Calculated properties

Compound, Symmetry, Case, Method, Calculated Eg^dir [eV], experimental value
orthorhombic calcium dichloride, Pnnm, "(010) facet, film thickness 6.5 Å", HSE06@PBE, 6.744, "bulk CaCl2 (Pnnm): band gap = 10.5 eV (single crystal, XPS and quantum yield)"
lithium aluminum tetrabromide (LiAlBr₄), Cmmm, "(100) facet, film thickness 16.8 Å", HSE06@PBE, 1.993, -